| formula | symmetry | functional | result |
|---|---|---|---|
| Al2Fe7 | No. 164 | r2SCAN | net magnetization 1.85 T; degree of spin polarisation at the Fermi energy -42 % |
| Pt2NiSc2 | No. 71 | r2SCAN | net magnetization 0.025 T; degree of spin polarisation at the Fermi energy -9 % |
| RuMg2La4Sr2O12 | No. 129 | r2SCAN | net magnetization 0.082 T; degree of spin polarisation at the Fermi energy -98 % |
| Rb3WI2F6 | C2/m | r²SCAN+U | net magnetization 0.030 T |
| ZrCrS2Br2 | No. 25 | r²SCAN+rVV10 | net magnetization 0.25 T; degree of spin polarisation at the Fermi energy -65 % |
| Sc12C5N | No. 12 | r2SCAN | net magnetization 0.018 T; degree of spin polarisation at the Fermi energy 2 % |
| Fe4CoRh | C2/m | r2SCAN | net magnetization 2.30 T; degree of spin polarisation at the Fermi energy -46 % |
| FeV5O12 | P1 | r²SCAN+U | net magnetization 0.34 T |
| Ti2Ga | P63/mmc | r2SCAN | net magnetization 0.18 T; degree of spin polarisation at the Fermi energy 24 % |
| RhNi7Mg3Y | No. 160 | r2SCAN | net magnetization 0.16 T; degree of spin polarisation at the Fermi energy -27 % |
| SiB6 (silicon hexaboride) | No. 166 | r2SCAN | net magnetization 0.099 T; degree of spin polarisation at the Fermi energy 18 % |
| Ca6La2Mn7CrO24 | P-1 | r²SCAN+U | net magnetization 0.51 T; degree of spin polarisation at the Fermi energy 100 % |
| CsCuPuCl6 | C2 | r²SCAN+rVV10 | net magnetization 0.16 T; degree of spin polarisation at the Fermi energy 100 % |
| TlNpPuO6 | C2/m | r²SCAN+U | net magnetization 0.20 T |
| UCs2OCl5 | No. 107 | r²SCAN+U | net magnetization 0.039 T |
| Ag2PbAlF8 | P-1 | r2SCAN | net magnetization 0.068 T |
| YPu3O8 | R-3m | r²SCAN+U | net magnetization 0.83 T; degree of spin polarisation at the Fermi energy 100 % |
| AuBa3 | No. 123 | r2SCAN | net magnetization 0.010 T; degree of spin polarisation at the Fermi energy 4 % |
| ZnTi2HfN | No. 123 | r2SCAN | net magnetization 0.14 T; degree of spin polarisation at the Fermi energy 9 % |
| CuLa3Ge | No. 12 | r2SCAN | net magnetization 0.10 T; degree of spin polarisation at the Fermi energy 11 % |
| Ga2Y5As | No. 140 | r2SCAN | net magnetization 0.016 T; degree of spin polarisation at the Fermi energy 3 % |
| HgPuI2 | R3m | r²SCAN+rVV10 | net magnetization 0.47 T; degree of spin polarisation at the Fermi energy 100 % |
| Zn2NiMn | No. 225 | r2SCAN | net magnetization 0.87 T; degree of spin polarisation at the Fermi energy 3 % |
| Zn2NaCs3F9 | No. 164 | r2SCAN | net magnetization 0.049 T; degree of spin polarisation at the Fermi energy -100 % |